Computed values

* magnesium oxide (MgO), $\mathrm{Sc_{Mg}}$–$\mathrm{Va_{O}}$ pair, defect charge 0, electron spin 1/2, point symmetry close to C_2v: HSE total net spin on magnesium atoms 0.18 electrons, total net spin on oxygen atoms 0.15 electrons, total net spin on scandium atoms 0.67 electrons